Simulation summary

Crystal  Space group  Case  Theory  Remark  Result
TaN  P63/mmc  -  GGA-PBE  -  ab-plane ρ × λ 36.99 10⁻¹⁶ Ω m²; ρ0 × λ (∥ c) 20.22 10⁻¹⁶ Ω m²
Al2 Ir1 Pt1  P4/mmm  -  GGA-PBEsol  -  ab-plane ρ × λ 7.849 10⁻¹⁶ Ω m²; ρ0 × λ (∥ c) 27.88 10⁻¹⁶ Ω m²
N1 Nb1 Ta1  P4/nmm  -  GGA-PBEsol  -  ab-plane ρ × λ 6.828 10⁻¹⁶ Ω m²; ρ0 × λ (∥ c) 30.26 10⁻¹⁶ Ω m²; ν_VRH 0.306; longitudinal sound speed in the polycrystalline material 5.953 km/s; polycrystalline transverse sound velocity 3.147 km/s; Debye temperature from elastic wave velocities 447.1 K
Cu1 Pt1  P-6m2  -  GGA-PBE  -  ab-plane ρ × λ 6.887 10⁻¹⁶ Ω m²; ρ0 × λ (∥ c) 13.29 10⁻¹⁶ Ω m²
face-centered tetragonal indium  -  3 GPa  WC  -  ab-plane ρ × λ 6.385 10⁻¹⁶ Ω m²; ρ0 × λ (∥ c) 7.056 10⁻¹⁶ Ω m²
C1 Mo2 N2 Ta1  P-6m2  -  GGA-PBEsol  -  ab-plane ρ × λ 13.05 10⁻¹⁶ Ω m²; ρ0 × λ (∥ c) 13.12 10⁻¹⁶ Ω m²; ν_VRH 0.230; longitudinal sound speed in the polycrystalline material 7.917 km/s; polycrystalline transverse sound velocity 4.691 km/s; Debye temperature from elastic wave velocities 712.4 K
L10 PdZn  P4/mmm  -  GGA-PBEsol  -  ab-plane ρ × λ 14.88 10⁻¹⁶ Ω m²; ρ0 × λ (∥ c) 7.220 10⁻¹⁶ Ω m²
RhPtTi2  P4/mmm  -  GGA-PBEsol  -  ab-plane ρ × λ 6.242 10⁻¹⁶ Ω m²; ρ0 × λ (∥ c) 6.388 10⁻¹⁶ Ω m²
NiAs-type BiRh  P6_3/mmc  -  GGA-PBE  -  ab-plane ρ × λ 8.494 10⁻¹⁶ Ω m²; ρ0 × λ (∥ c) 11.00 10⁻¹⁶ Ω m²
vanadium disulfide (VS2)  R-3m  -  rev-vdW-DF2  -  ab-plane ρ × λ 9.862 10⁻¹⁶ Ω m²; ρ0 × λ (∥ c) 35.74 10⁻¹⁶ Ω m²
Mn1 Ru3  P4/mmm  -  GGA-PBEsol  doubtful  ab-plane ρ × λ 3.837 10⁻¹⁶ Ω m²; ρ0 × λ (∥ c) 4.526 10⁻¹⁶ Ω m²
C2 Nb1 Si1  R3m  -  LDA  -  ab-plane ρ × λ 14.50 10⁻¹⁶ Ω m²; ρ0 × λ (∥ c) 12.19 10⁻¹⁶ Ω m²